Relaxed structures from a DFT study of GaEt3 adsorbed on chlorinated rutile TiO2(110), with 2.6 terminal Cl and 2.6 bridging Cl per nm²

They can include metastable forms and reference structures, such as a clean host or a free molecule. Learned potentials proposed many of the starting structures, and made any amorphous part.

A slab (C6Cl6GaH27O75Ti36), relaxed in r2SCAN+rVV10 with the first 54 atoms held:
151
Lattice="10.9719 0 0 3.3121 10.4601 0 0 0 32" pbc="T T F"
H 0.694 0.504 5
H 3.074 2.247 5
H 5.455 3.991 5
H 7.835 5.734 5
H 10.216 7.477 5
H 12.597 9.221 5
H 6.2 1.511 5.433
O 2.484 1.582 5.391
O 4.865 3.325 5.391
H 8.581 3.255 5.433
H 10.962 4.998 5.433
O 7.245 5.068 5.391
H 2.371 6.741 5.433
O 9.626 6.812 5.391
H 4.751 8.485 5.433
O 12.007 8.555 5.391
H 7.132 10.228 5.433
O 3.415 10.299 5.391
O 6.676 0.872 6.001
O 9.057 2.615 6.001
O 11.438 4.358 6.001
O 2.846 6.102 6.001
O 5.227 7.845 6.001
O 7.608 9.588 6.001
Ti 0 0 7.27
Ti 5.486 0 7.27
O 9.032 0.152 7.27
O 4.321 1.591 7.27
Ti 2.381 1.743 7.27
Ti 7.867 1.743 7.27
O 11.413 1.895 7.27
O 6.701 3.335 7.27
Ti 4.761 3.487 7.27
Ti 10.247 3.487 7.27
O 2.821 3.639 7.27
O 9.082 5.078 7.27
Ti 1.656 5.23 7.27
Ti 7.142 5.23 7.27
O 5.202 5.382 7.27
O 11.463 6.821 7.27
Ti 4.037 6.973 7.27
Ti 9.523 6.973 7.27
O 7.583 7.125 7.27
O 2.871 8.565 7.27
Ti 6.417 8.717 7.27
Ti 11.903 8.717 7.27
O 9.963 8.869 7.27
O 5.252 10.308 7.27
O 6.676 0.872 8.538
O 9.057 2.615 8.538
O 11.438 4.358 8.538
O 2.846 6.102 8.538
O 5.227 7.845 8.538
O 7.608 9.588 8.538
O 2.417 1.742 9.298
O 4.765 3.456 9.292
O 7.167 5.218 9.274
O 9.558 6.976 9.295
O 11.905 8.699 9.289
O 3.337 10.454 9.271
Ti 8.366 6.114 10.444
Ti 13.104 9.566 10.398
O 8.627 0.71 10.529
Ti 1.285 0.915 10.482
O 10.998 2.452 10.529
O 7.137 2.751 10.545
O 2.418 4.201 10.535
Ti 5.902 4.301 10.454
O 9.505 4.491 10.542
O 4.802 5.945 10.52
Ti 2.864 6.091 10.546
O 11.893 6.246 10.538
O 7.186 7.687 10.526
O 3.302 7.991 10.533
O 9.566 9.436 10.549
Ti 7.615 9.584 10.529
O 5.689 9.73 10.538
Ti 6.695 0.854 10.566
O 4.765 1.008 10.571
Ti 9.077 2.616 10.55
Ti 11.463 4.348 10.59
Ti 5.24 7.832 10.646
Ti 10.713 7.809 10.641
Ti 3.59 2.611 10.727
O 2.379 1.719 11.841
O 4.798 3.498 11.833
O 7.163 5.222 11.765
O 9.531 6.962 11.838
O 11.931 8.722 11.836
O 14.28 10.454 11.773
O 11.468 4.351 12.496
O 2.857 6.087 12.485
O 5.246 7.836 12.536
O 7.61 9.564 12.508
O 6.715 0.869 12.577
O 9.07 2.585 12.561
Ti 7.153 5.223 13.53
Ti 3.336 10.445 13.546
Ti 7.888 1.757 13.682
Ti 11.897 8.736 13.727
O 11.414 1.861 13.829
O 6.746 3.343 13.837
O 9.079 5.059 13.797
O 5.256 5.39 13.784
Ti 3.94 6.902 13.78
O 7.576 7.078 13.822
O 2.904 8.583 13.804
Ti 6.486 8.72 13.827
O 9.988 8.856 13.847
O 5.226 10.272 13.823
O 9.062 0.147 13.871
O 4.338 1.597 13.868
O 2.855 3.594 13.864
Ti 10.407 3.562 13.855
Ti 1.708 5.207 13.943
O 11.462 6.839 13.856
Ti 9.555 6.928 13.896
Ti 8.686 10.399 13.871
Ti 2.381 1.71 14.045
Ti 4.784 3.511 14.025
O 11.478 4.368 15.026
O 2.871 6.102 14.998
O 7.595 9.557 15
Cl 6.653 0.838 15.638
Cl 9.107 2.664 15.644
Cl 5.244 7.804 15.66
H 12.595 7.83 15.714
H 11.271 9.123 15.913
H 13.757 10.185 16.011
Cl 4.88 3.704 16.233
Cl 9.383 6.857 16.23
Cl 2.256 1.607 16.253
C 12.181 8.653 16.305
C 13.22 9.633 16.804
H 1.839 5.451 17.184
H 3.024 9.132 17.386
H 12.767 10.402 17.433
H 10.555 4.411 17.665
Ga 11.362 7.476 17.777
H 8.877 9.447 17.831
C 12.236 5.734 18.067
H 10.227 10.424 18.394
C 11.27 4.617 18.464
H 11.801 3.683 18.671
C 9.527 9.639 18.689
H 1.997 5.899 18.866
C 10.257 8.379 19.137
H 10.697 4.872 19.359
H 9.548 7.629 19.503
H 8.899 10.053 19.483
H 10.921 8.597 19.983

A slab (C6Cl6GaH27O75Ti36), relaxed in r2SCAN+rVV10 with the first 54 atoms held:
151
Lattice="10.9719 0 0 3.3121 10.4601 0 0 0 32" pbc="T T F"
H 0.694 0.504 5
H 3.074 2.247 5
H 5.455 3.991 5
H 7.835 5.734 5
H 10.216 7.477 5
H 12.597 9.221 5
H 6.2 1.511 5.433
O 2.484 1.582 5.391
O 4.865 3.325 5.391
H 8.581 3.255 5.433
H 10.962 4.998 5.433
O 7.245 5.068 5.391
H 2.371 6.741 5.433
O 9.626 6.812 5.391
H 4.751 8.485 5.433
O 12.007 8.555 5.391
H 7.132 10.228 5.433
O 3.415 10.299 5.391
O 6.676 0.872 6.001
O 9.057 2.615 6.001
O 11.438 4.358 6.001
O 2.846 6.102 6.001
O 5.227 7.845 6.001
O 7.608 9.588 6.001
Ti 0 0 7.27
Ti 5.486 0 7.27
O 9.032 0.152 7.27
O 4.321 1.591 7.27
Ti 2.381 1.743 7.27
Ti 7.867 1.743 7.27
O 11.413 1.895 7.27
O 6.701 3.335 7.27
Ti 4.761 3.487 7.27
Ti 10.247 3.487 7.27
O 2.821 3.639 7.27
O 9.082 5.078 7.27
Ti 1.656 5.23 7.27
Ti 7.142 5.23 7.27
O 5.202 5.382 7.27
O 11.463 6.821 7.27
Ti 4.037 6.973 7.27
Ti 9.523 6.973 7.27
O 7.583 7.125 7.27
O 2.871 8.565 7.27
Ti 6.417 8.717 7.27
Ti 11.903 8.717 7.27
O 9.963 8.869 7.27
O 5.252 10.308 7.27
O 6.676 0.872 8.538
O 9.057 2.615 8.538
O 11.438 4.358 8.538
O 2.846 6.102 8.538
O 5.227 7.845 8.538
O 7.608 9.588 8.538
O 2.417 1.742 9.298
O 4.765 3.456 9.293
O 7.167 5.218 9.275
O 9.557 6.976 9.296
O 11.905 8.7 9.287
O 3.337 10.455 9.271
Ti 8.368 6.114 10.448
Ti 13.104 9.566 10.396
O 8.627 0.711 10.529
Ti 1.285 0.915 10.482
O 10.998 2.452 10.53
Ti 9.075 2.615 10.549
O 7.137 2.751 10.544
O 2.417 4.201 10.536
Ti 5.902 4.303 10.454
O 9.505 4.491 10.541
O 4.803 5.945 10.52
Ti 2.861 6.091 10.547
O 11.894 6.246 10.539
O 7.186 7.687 10.527
O 3.301 7.99 10.532
O 9.566 9.437 10.549
Ti 7.613 9.582 10.527
O 5.689 9.729 10.538
Ti 6.693 0.854 10.566
O 4.765 1.008 10.57
Ti 11.462 4.348 10.588
Ti 5.238 7.831 10.646
Ti 10.71 7.81 10.642
Ti 3.591 2.612 10.728
O 2.379 1.718 11.842
O 4.799 3.498 11.833
O 7.166 5.22 11.768
O 9.531 6.963 11.84
O 11.933 8.722 11.832
O 14.28 10.452 11.774
O 11.466 4.353 12.495
O 2.861 6.086 12.486
O 5.242 7.834 12.537
O 7.608 9.563 12.505
O 6.714 0.871 12.578
O 9.066 2.588 12.562
Ti 7.157 5.22 13.533
Ti 3.329 10.456 13.547
Ti 7.897 1.746 13.683
Ti 11.921 8.706 13.722
O 11.413 1.863 13.826
O 6.747 3.343 13.84
O 9.08 5.066 13.81
O 5.259 5.389 13.788
Ti 3.947 6.891 13.788
O 7.577 7.08 13.825
O 2.898 8.579 13.811
Ti 6.475 8.731 13.823
O 9.989 8.856 13.847
O 5.223 10.271 13.822
O 9.062 0.15 13.862
O 4.34 1.596 13.866
O 2.857 3.593 13.863
Ti 10.401 3.572 13.853
Ti 1.713 5.202 13.941
O 11.465 6.839 13.854
Ti 9.542 6.949 13.908
Ti 8.691 10.393 13.864
Ti 2.382 1.714 14.041
Ti 4.794 3.502 14.027
O 11.479 4.365 15.022
O 2.87 6.098 15
O 7.592 9.559 14.993
Cl 6.645 0.832 15.647
Cl 9.103 2.667 15.643
Cl 5.247 7.804 15.664
H 11.334 9.205 15.777
H 12.516 7.769 15.886
H 13.94 10.003 15.948
Cl 2.262 1.598 16.25
Cl 4.877 3.702 16.235
Cl 9.421 6.861 16.247
C 12.166 8.718 16.3
C 13.255 9.665 16.748
H 9.528 0.111 17.192
H 12.243 5.159 17.233
H 8.173 9.479 17.331
H 2.939 9.193 17.484
H 2.614 6.191 17.705
Ga 11.033 8.073 17.89
C 12.73 5.63 18.089
C 8.369 9.348 18.397
H 10.247 10.421 18.452
H 2.157 4.825 18.714
H 7.949 8.38 18.681
C 9.862 9.432 18.719
C 11.761 6.521 18.858
H 7.804 10.12 18.928
H 10.908 5.943 19.229
H 12.243 6.94 19.75
H 10.014 9.326 19.799

A slab (C6Cl6GaH27O75Ti36), relaxed in r2SCAN+rVV10 with the first 54 atoms held:
151
Lattice="10.9719 0 0 3.3121 10.4601 0 0 0 32" pbc="T T F"
H 0.694 0.504 5
H 3.074 2.247 5
H 5.455 3.991 5
H 7.835 5.734 5
H 10.216 7.477 5
H 12.597 9.221 5
H 6.2 1.511 5.433
O 2.484 1.582 5.391
O 4.865 3.325 5.391
H 8.581 3.255 5.433
H 10.962 4.998 5.433
O 7.245 5.068 5.391
H 2.371 6.741 5.433
O 9.626 6.812 5.391
H 4.751 8.485 5.433
O 12.007 8.555 5.391
H 7.132 10.228 5.433
O 3.415 10.299 5.391
O 6.676 0.872 6.001
O 9.057 2.615 6.001
O 11.438 4.358 6.001
O 2.846 6.102 6.001
O 5.227 7.845 6.001
O 7.608 9.588 6.001
Ti 0 0 7.27
Ti 5.486 0 7.27
O 9.032 0.152 7.27
O 4.321 1.591 7.27
Ti 2.381 1.743 7.27
Ti 7.867 1.743 7.27
O 11.413 1.895 7.27
O 6.701 3.335 7.27
Ti 4.761 3.487 7.27
Ti 10.247 3.487 7.27
O 2.821 3.639 7.27
O 9.082 5.078 7.27
Ti 1.656 5.23 7.27
Ti 7.142 5.23 7.27
O 5.202 5.382 7.27
O 11.463 6.821 7.27
Ti 4.037 6.973 7.27
Ti 9.523 6.973 7.27
O 7.583 7.125 7.27
O 2.871 8.565 7.27
Ti 6.417 8.717 7.27
Ti 11.903 8.717 7.27
O 9.963 8.869 7.27
O 5.252 10.308 7.27
O 6.676 0.872 8.538
O 9.057 2.615 8.538
O 11.438 4.358 8.538
O 2.846 6.102 8.538
O 5.227 7.845 8.538
O 7.608 9.588 8.538
O 2.417 1.742 9.298
O 4.765 3.456 9.293
O 7.167 5.218 9.274
O 9.556 6.976 9.295
O 11.905 8.699 9.287
O 3.337 10.455 9.271
Ti 8.366 6.114 10.447
Ti 13.104 9.568 10.395
O 8.627 0.711 10.528
Ti 1.285 0.916 10.483
O 10.998 2.452 10.53
Ti 9.075 2.616 10.549
O 7.137 2.751 10.544
O 2.418 4.201 10.535
Ti 5.902 4.302 10.454
O 9.505 4.492 10.541
O 4.803 5.946 10.521
Ti 2.863 6.092 10.548
O 11.894 6.247 10.538
O 7.186 7.688 10.528
O 3.301 7.991 10.533
O 9.565 9.436 10.549
Ti 7.614 9.582 10.529
O 5.689 9.73 10.539
Ti 6.693 0.853 10.567
O 4.764 1.008 10.571
Ti 11.463 4.347 10.588
Ti 5.238 7.832 10.649
Ti 10.71 7.808 10.638
Ti 3.591 2.612 10.727
O 2.38 1.718 11.842
O 4.799 3.498 11.833
O 7.163 5.223 11.765
O 9.531 6.963 11.838
O 11.931 8.724 11.831
O 3.309 10.45 11.774
O 11.469 4.353 12.493
O 2.861 6.087 12.487
O 5.243 7.836 12.54
O 7.609 9.564 12.51
O 6.713 0.868 12.578
O 9.069 2.587 12.558
Ti 7.157 5.22 13.531
Ti 3.329 10.457 13.548
Ti 7.897 1.745 13.68
Ti 11.922 8.705 13.717
O 11.414 1.862 13.824
O 6.747 3.343 13.835
Ti 10.401 3.572 13.849
O 9.08 5.061 13.794
O 5.258 5.389 13.787
Ti 3.948 6.889 13.79
O 7.578 7.079 13.826
O 2.895 8.579 13.815
Ti 6.478 8.73 13.827
O 5.223 10.271 13.826
O 9.063 0.151 13.859
O 4.34 1.595 13.87
O 2.858 3.593 13.862
Ti 1.714 5.201 13.942
O 11.467 6.84 13.85
Ti 9.544 6.946 13.902
O 9.987 8.853 13.854
Ti 8.692 10.39 13.873
Ti 2.383 1.714 14.043
Ti 4.794 3.501 14.026
O 11.478 4.366 15.021
O 2.87 6.098 15.002
O 7.596 9.556 15.003
Cl 6.652 0.845 15.644
Cl 9.105 2.672 15.64
Cl 5.244 7.803 15.665
H 11.336 9.234 15.755
H 12.496 7.785 15.894
H 13.944 9.987 15.964
Cl 4.878 3.705 16.234
Cl 9.423 6.801 16.234
Cl 2.256 1.606 16.251
C 12.145 8.736 16.303
C 13.242 9.671 16.759
H 9.523 0.129 17.186
H 12.238 5.223 17.288
H 13.878 9.197 17.51
H 2.591 6.291 17.725
H 8.941 9.607 17.676
Ga 10.971 8.096 17.857
C 12.722 5.721 18.131
C 9.577 9.32 18.518
H 2.172 4.937 18.767
C 11.743 6.61 18.892
H 10.055 10.242 18.867
H 10.911 6.021 19.291
H 8.228 7.789 19.281
C 8.738 8.69 19.63
H 12.229 7.065 19.763
H 7.968 9.375 19.996
H 9.351 8.401 20.487

A slab (C6Cl6GaH27O75Ti36), relaxed in r2SCAN+rVV10 with the first 54 atoms held:
151
Lattice="10.9719 0 0 3.3121 10.4601 0 0 0 32" pbc="T T F"
H 0.694 0.504 5
H 3.074 2.247 5
H 5.455 3.991 5
H 7.835 5.734 5
H 10.216 7.477 5
H 12.597 9.221 5
H 6.2 1.511 5.433
O 2.484 1.582 5.391
O 4.865 3.325 5.391
H 8.581 3.255 5.433
H 10.962 4.998 5.433
O 7.245 5.068 5.391
H 2.371 6.741 5.433
O 9.626 6.812 5.391
H 4.751 8.485 5.433
O 12.007 8.555 5.391
H 7.132 10.228 5.433
O 3.415 10.299 5.391
O 6.676 0.872 6.001
O 9.057 2.615 6.001
O 11.438 4.358 6.001
O 2.846 6.102 6.001
O 5.227 7.845 6.001
O 7.608 9.588 6.001
Ti 0 0 7.27
Ti 5.486 0 7.27
O 9.032 0.152 7.27
O 4.321 1.591 7.27
Ti 2.381 1.743 7.27
Ti 7.867 1.743 7.27
O 11.413 1.895 7.27
O 6.701 3.335 7.27
Ti 4.761 3.487 7.27
Ti 10.247 3.487 7.27
O 2.821 3.639 7.27
O 9.082 5.078 7.27
Ti 1.656 5.23 7.27
Ti 7.142 5.23 7.27
O 5.202 5.382 7.27
O 11.463 6.821 7.27
Ti 4.037 6.973 7.27
Ti 9.523 6.973 7.27
O 7.583 7.125 7.27
O 2.871 8.565 7.27
Ti 6.417 8.717 7.27
Ti 11.903 8.717 7.27
O 9.963 8.869 7.27
O 5.252 10.308 7.27
O 6.676 0.872 8.538
O 9.057 2.615 8.538
O 11.438 4.358 8.538
O 2.846 6.102 8.538
O 5.227 7.845 8.538
O 7.608 9.588 8.538
O 0.035 0.005 9.28
O 2.402 1.734 9.313
O 4.76 3.455 9.291
O 7.163 5.218 9.273
O 9.549 6.972 9.278
O 11.921 8.711 9.279
Ti 5.915 4.312 10.44
Ti 13.122 9.584 10.394
O 8.627 0.712 10.533
Ti 1.273 0.913 10.521
O 10.999 2.453 10.545
Ti 9.069 2.627 10.546
O 7.137 2.753 10.543
O 2.415 4.199 10.537
O 9.505 4.49 10.537
O 4.803 5.946 10.525
Ti 8.368 6.128 10.486
O 11.896 6.247 10.527
O 7.181 7.688 10.527
O 3.3 7.99 10.533
O 9.565 9.439 10.538
Ti 7.61 9.595 10.529
O 5.688 9.732 10.547
Ti 6.699 0.845 10.571
O 4.76 1.008 10.567
Ti 11.464 4.345 10.593
Ti 2.858 6.097 10.552
Ti 5.238 7.831 10.642
Ti 10.681 7.785 10.588
Ti 3.601 2.622 10.706
O 4.797 3.494 11.823
O 7.171 5.218 11.764
O 9.539 6.965 11.799
O 11.922 8.722 11.8
O 3.306 10.443 11.816
O 2.387 1.726 11.87
O 11.461 4.368 12.501
O 2.847 6.085 12.488
O 5.234 7.845 12.537
O 7.616 9.567 12.508
O 6.704 0.87 12.574
O 9.07 2.589 12.562
Ti 7.169 5.233 13.532
Ti 11.897 8.718 13.599
Ti 3.322 10.459 13.636
Ti 7.89 1.752 13.674
O 6.745 3.346 13.812
O 9.087 5.088 13.822
O 5.264 5.39 13.752
Ti 3.933 6.9 13.784
O 7.592 7.087 13.82
O 2.859 8.556 13.821
Ti 6.474 8.742 13.804
O 9.992 8.862 13.845
O 5.235 10.28 13.847
O 9.039 0.139 13.864
O 4.346 1.601 13.872
O 11.41 1.869 13.852
O 2.86 3.605 13.853
Ti 10.402 3.58 13.853
O 11.478 6.864 13.886
Ti 8.698 10.389 13.895
Ti 2.406 1.748 13.958
Ti 4.805 3.526 14.009
Ti 1.691 5.239 13.966
Ti 9.536 6.962 14.063
O 11.474 4.366 15.036
O 2.884 6.091 15.011
O 7.585 9.557 15.002
Cl 9.032 2.737 15.62
Cl 5.294 7.713 15.633
Cl 6.679 0.788 15.659
H 3.855 9.782 15.72
H 12.224 9.1 15.936
H 10.393 0.702 16.128
Cl 4.944 3.733 16.216
Cl 2.344 1.749 16.257
Cl 9.481 6.971 16.277
C 14.087 10.182 16.424
C 12.992 9.186 16.734
H 13.383 8.182 16.903
H 6.543 9.358 17.468
H 12.412 9.481 17.612
Ga 1.08 0.173 17.942
H 10.847 3.139 17.904
H 9.533 2.098 18.436
C 5.947 9.498 18.374
H 5.594 8.502 18.662
C 10.464 2.572 18.756
H 3.885 0.626 19.188
C 0.507 1.543 19.241
H 10.206 3.294 19.536
C 6.805 10.109 19.482
H 1.419 2.035 19.593
H 7.663 9.476 19.726
H 11.089 0.997 20.109
H 6.237 10.256 20.403

A slab (C6Cl6GaH27O75Ti36), relaxed in r2SCAN+rVV10 with the first 54 atoms held:
151
Lattice="10.9719 0 0 3.3121 10.4601 0 0 0 32" pbc="T T F"
H 0.694 0.504 5
H 3.074 2.247 5
H 5.455 3.991 5
H 7.835 5.734 5
H 10.216 7.477 5
H 12.597 9.221 5
H 6.2 1.511 5.433
O 2.484 1.582 5.391
O 4.865 3.325 5.391
H 8.581 3.255 5.433
H 10.962 4.998 5.433
O 7.245 5.068 5.391
H 2.371 6.741 5.433
O 9.626 6.812 5.391
H 4.751 8.485 5.433
O 12.007 8.555 5.391
H 7.132 10.228 5.433
O 3.415 10.299 5.391
O 6.676 0.872 6.001
O 9.057 2.615 6.001
O 11.438 4.358 6.001
O 2.846 6.102 6.001
O 5.227 7.845 6.001
O 7.608 9.588 6.001
Ti 0 0 7.27
Ti 5.486 0 7.27
O 9.032 0.152 7.27
O 4.321 1.591 7.27
Ti 2.381 1.743 7.27
Ti 7.867 1.743 7.27
O 11.413 1.895 7.27
O 6.701 3.335 7.27
Ti 4.761 3.487 7.27
Ti 10.247 3.487 7.27
O 2.821 3.639 7.27
O 9.082 5.078 7.27
Ti 1.656 5.23 7.27
Ti 7.142 5.23 7.27
O 5.202 5.382 7.27
O 11.463 6.821 7.27
Ti 4.037 6.973 7.27
Ti 9.523 6.973 7.27
O 7.583 7.125 7.27
O 2.871 8.565 7.27
Ti 6.417 8.717 7.27
Ti 11.903 8.717 7.27
O 9.963 8.869 7.27
O 5.252 10.308 7.27
O 6.676 0.872 8.538
O 9.057 2.615 8.538
O 11.438 4.358 8.538
O 2.846 6.102 8.538
O 5.227 7.845 8.538
O 7.608 9.588 8.538
O 0.048 0.001 9.291
O 2.418 1.736 9.331
O 4.765 3.449 9.316
O 7.176 5.217 9.303
O 9.543 6.958 9.319
O 11.901 8.684 9.295
Ti 5.959 4.34 10.396
Ti 13.112 9.579 10.358
O 8.634 0.707 10.536
Ti 1.269 0.906 10.549
Ti 6.691 0.859 10.523
Ti 9.074 2.605 10.511
Ti 11.452 4.349 10.518
O 4.805 5.937 10.537
Ti 2.861 6.088 10.502
Ti 5.238 7.835 10.524
O 3.3 7.989 10.546
Ti 7.622 9.579 10.5
O 4.764 1.011 10.583
O 11.007 2.451 10.554
Ti 3.556 2.583 10.623
O 7.136 2.753 10.569
O 2.424 4.199 10.553
O 9.509 4.489 10.57
Ti 8.388 6.122 10.557
O 11.901 6.245 10.559
O 7.173 7.678 10.553
Ti 10.678 7.796 10.573
O 9.568 9.432 10.555
O 5.681 9.723 10.567
O 7.143 5.203 11.819
O 11.938 8.734 11.814
O 14.267 10.444 11.803
O 2.395 1.726 11.874
O 4.795 3.491 11.874
O 9.534 6.962 11.858
O 11.465 4.352 12.534
O 7.629 9.563 12.532
O 6.728 0.867 12.617
O 9.076 2.579 12.617
O 2.892 6.087 12.551
O 5.211 7.814 12.595
Ti 7.162 5.213 13.591
Ti 11.915 8.716 13.585
Ti 3.328 10.454 13.57
Ti 7.891 1.737 13.716
Ti 4.78 3.479 13.695
Ti 4.017 6.939 13.709
Ti 6.513 8.747 13.81
O 5.224 10.269 13.833
O 9.072 0.118 13.94
O 4.353 1.595 13.892
O 11.421 1.858 13.856
O 6.732 3.335 13.903
O 2.872 3.611 13.909
Ti 10.377 3.552 13.861
O 9.078 5.058 13.856
Ti 12.608 5.177 13.869
O 5.242 5.367 13.877
O 11.484 6.853 13.859
O 7.58 7.072 13.858
O 2.876 8.577 13.881
O 10.01 8.854 13.867
Ti 8.722 10.379 13.893
Ti 2.397 1.706 14.017
Ti 9.547 6.955 14
O 11.503 4.384 15.04
O 7.597 9.554 15.02
O 2.791 6.146 15.129
Cl 6.692 0.764 15.696
Cl 9.137 2.655 15.697
Cl 5.242 7.802 15.687
Cl 2.287 1.557 16.255
Cl 9.501 6.933 16.256
H 11.963 7.953 16.261
Cl 5.079 3.665 16.461
C 2.497 6.418 16.493
H 13.634 8.581 16.471
H 1.791 5.658 16.836
C 12.925 7.808 16.759
H 3.45 6.319 17.043
H 6.873 6.056 17.397
H 12.727 7.901 17.829
H 1.905 3.632 17.992
Ga 4.221 4.576 18.31
C 6.929 5.747 18.441
H 7.379 4.753 18.458
C 2.518 3.818 18.875
H 7.615 6.434 18.942
H 3.232 1.765 19.062
C 5.555 5.765 19.1
H 5.125 6.773 19.079
H 2.003 4.566 19.486
C 2.725 2.521 19.664
H 1.766 2.098 19.972
H 5.612 5.491 20.16
H 3.316 2.68 20.57

A slab (C6Cl6GaH27O75Ti36), relaxed in r2SCAN+rVV10 with the first 54 atoms held:
151
Lattice="10.9719 0 0 3.3121 10.4601 0 0 0 32" pbc="T T F"
H 0.694 0.504 5
H 3.074 2.247 5
H 5.455 3.991 5
H 7.835 5.734 5
H 10.216 7.477 5
H 12.597 9.221 5
H 6.2 1.511 5.433
O 2.484 1.582 5.391
O 4.865 3.325 5.391
H 8.581 3.255 5.433
H 10.962 4.998 5.433
O 7.245 5.068 5.391
H 2.371 6.741 5.433
O 9.626 6.812 5.391
H 4.751 8.485 5.433
O 12.007 8.555 5.391
H 7.132 10.228 5.433
O 3.415 10.299 5.391
O 6.676 0.872 6.001
O 9.057 2.615 6.001
O 11.438 4.358 6.001
O 2.846 6.102 6.001
O 5.227 7.845 6.001
O 7.608 9.588 6.001
Ti 0 0 7.27
Ti 5.486 0 7.27
O 9.032 0.152 7.27
O 4.321 1.591 7.27
Ti 2.381 1.743 7.27
Ti 7.867 1.743 7.27
O 11.413 1.895 7.27
O 6.701 3.335 7.27
Ti 4.761 3.487 7.27
Ti 10.247 3.487 7.27
O 2.821 3.639 7.27
O 9.082 5.078 7.27
Ti 1.656 5.23 7.27
Ti 7.142 5.23 7.27
O 5.202 5.382 7.27
O 11.463 6.821 7.27
Ti 4.037 6.973 7.27
Ti 9.523 6.973 7.27
O 7.583 7.125 7.27
O 2.871 8.565 7.27
Ti 6.417 8.717 7.27
Ti 11.903 8.717 7.27
O 9.963 8.869 7.27
O 5.252 10.308 7.27
O 6.676 0.872 8.538
O 9.057 2.615 8.538
O 11.438 4.358 8.538
O 2.846 6.102 8.538
O 5.227 7.845 8.538
O 7.608 9.588 8.538
O 0.036 0.006 9.295
O 2.42 1.74 9.333
O 4.761 3.453 9.329
O 7.162 5.215 9.309
O 9.54 6.971 9.311
O 11.902 8.7 9.301
Ti 13.095 9.574 10.386
Ti 1.263 0.907 10.463
Ti 6.692 0.858 10.482
Ti 9.071 2.62 10.506
O 2.422 4.197 10.544
Ti 5.929 4.326 10.479
Ti 11.472 4.348 10.511
Ti 2.85 6.101 10.531
Ti 8.366 6.105 10.501
O 11.895 6.253 10.529
Ti 5.233 7.833 10.524
O 3.302 7.999 10.545
Ti 7.614 9.583 10.477
O 8.624 0.707 10.552
O 4.754 1.003 10.597
O 11.005 2.449 10.563
O 7.134 2.748 10.564
O 9.504 4.489 10.563
O 4.809 5.954 10.559
O 7.174 7.688 10.558
Ti 10.664 7.785 10.591
O 9.56 9.437 10.572
O 5.688 9.736 10.56
Ti 3.641 2.646 10.68
O 7.153 5.219 11.813
O 11.928 8.737 11.821
O 3.323 10.427 11.819
O 2.383 1.724 11.907
O 4.802 3.478 11.876
O 9.537 6.959 11.851
O 11.485 4.385 12.493
O 2.853 6.104 12.515
O 6.679 0.879 12.648
O 9.046 2.585 12.603
O 5.229 7.882 12.611
O 7.599 9.564 12.595
Ti 7.148 5.227 13.577
Ti 11.898 8.735 13.596
Ti 3.325 10.445 13.582
Ti 7.88 1.75 13.708
Ti 10.408 3.609 13.738
Ti 2.36 1.767 13.782
O 11.375 1.869 13.812
O 9.063 5.065 13.812
O 5.246 5.381 13.825
Ti 3.912 6.883 13.805
Ti 6.41 8.682 13.767
Ti 8.73 10.401 13.831
O 9.06 0.151 13.923
O 6.758 3.35 13.914
O 2.859 3.618 13.87
O 11.492 6.889 13.864
O 7.585 7.099 13.876
O 2.843 8.579 13.898
O 9.976 8.868 13.863
O 4.304 1.577 13.958
Ti 4.778 3.506 14.036
Ti 1.679 5.249 13.978
Ti 9.549 6.944 13.979
O 5.225 10.311 13.958
O 11.434 4.388 14.999
O 2.863 6.103 15.046
O 7.6 9.593 15.164
Cl 6.721 0.773 15.68
Cl 9.132 2.742 15.749
Cl 5.272 7.763 15.686
H 3.376 9.824 16.038
Cl 9.6 6.839 16.223
Cl 4.864 3.657 16.271
Cl 1.912 2.082 16.352
H 4.244 0.658 16.538
H 6.155 10.052 16.534
C 7.241 10.076 16.483
H 12.698 10.053 16.63
C 13.753 10.169 16.893
Ga 10.808 1.601 17.247
H 7.514 8.228 17.565
C 7.85 9.262 17.593
H 8.938 9.278 17.556
H 10.703 4.686 17.686
H 2.965 8.243 17.896
C 3.148 9.301 18.101
H 12.253 4.179 18.331
H 4.204 9.4 18.365
C 11.182 4.203 18.538
H 7.53 9.709 18.539
C 10.626 2.8 18.774
H 9.561 2.835 19.02
H 13.533 9.576 18.98
H 11.024 4.839 19.413
H 11.126 2.315 19.62
